First-principles data

An O atom (bonded to 2 Si at 1.58 to 1.66 Å with an angle of 137°; 1.6 Å from the defect's centre; 1.8 Å into the amorphous SiO2 from the interface) at a Si dangling bond (backed by two O and one Si) (charge +1; 1.0 Å into the amorphous SiO2 from the interface) in a stack of Si(110)–SiO2 interface was studied in hybrid DFT (HSE06) (remark: one small model of the interface), where its IAO partial charge on O in the ground state equals -0.87 e.
An O atom (bonded to 2 Si at 1.64 Å with an angle of 136°; 3.5 Å from the defect's centre; 0.9 Å into the amorphous SiO2 from the Si/SiO2 interface at the channel's lower face) at a Si dangling bond (backed by three Si) (charge +1; 0.9 Å into the Si from the Si/SiO2 interface at the channel's lower face) in a stack of HfO2/SiO2/Si(001) stack with La doping in the dielectric was studied in hybrid DFT (HSE06) (remark: one small model of the interface), where its IAO partial charge on O in the ground state equals -0.89 e.
An O atom (bonded to 1 Ga at 1.97 Å, 1 Zn at 2.09 Å and 2 In at 2.11 to 2.45 Å; 1.2 Å from the defect's centre; 6.8 Å into the amorphous InGaZnO4 from the interface) at an O vacancy (charge +2; 6.4 Å into the amorphous InGaZnO4 from the interface) in a stack of bilayer of a-Al2O3 on top of a-InGaZnO4 was studied in hybrid DFT (HSE06) (remark: one small model of the interface; includes a wider rearrangement of the stack; atoms move off their sites; the defect has rebonded away from its first site), where its IAO partial charge on O in the ground state equals -0.90 e.
An O atom (bonded to 3 Hf at 2.00 to 2.08 Å; 2.4 Å from the defect's centre; 5.1 Å into the amorphous HfO2 from the interface) at an O vacancy (charge 0; 5.5 Å into the amorphous HfO2 from the interface) in a stack of bilayer of a-HfO2 on top of a-SiO2 was studied in hybrid DFT (HSE06) (remark: one small model of the interface), where its IAO partial charge on O in the ground state equals -0.71 e.
Within hybrid DFT (HSE06), an O atom (bonded to 2 Si at 1.61 Å with an angle of 157°; 3.5 Å from the defect's centre; 2.2 Å into the amorphous SiO2 from the interface) at a Si dangling bond (backed by three Si) with As in place of the Si (charge 0; 0.6 Å into the Si0.75Ge0.25 from the interface) in a stack of SiO2 on Si0.75Ge0.25(001) biaxially strained to the Si lattice constant (remark: one small model of the interface; the alloy is an ordered stand-in) is found to have an IAO partial charge on O in the ground state of -0.92 e.
An O atom (bonded to 2 Si at 1.61 Å with an angle of 148°; 4.0 Å into the amorphous SiO2 from the interface at the C face (000-1) of 4H-SiC) in a stack of atomistic model 4 of SiO2 on the basal planes of 4H-SiC was studied in hybrid DFT (HSE06) (remark: one small model of the interface), where its IAO partial charge on O in the ground state equals -0.91 e.